Within optB88-vdW//rev-vdW-DF2, the surface reaction cyclo[CCHCH(O)CHCHCH](ads) → cyclo[CCCH(O)CHCHCH](ads) + H(ads) on Mo(321) (remark: the same calculation in rev-vdW-DF2 missed its lab check) is found to have an ETS − EIS, with the adsorbed reactant as initial state of 0.28 eV.
Within r²SCAN+rVV10//rev-vdW-DF2, the reaction Ru(CH2C(CH)CH2)(CO)3* → Ru(CO)3* + CH2C(CH)CH2* on Ru(10-11) (remark: the same calculation in rev-vdW-DF2 missed its lab check; only an estimate, as no saddle converged) is found to have an ETS − EIS, with the adsorbed reactant as initial state of 0.42 eV.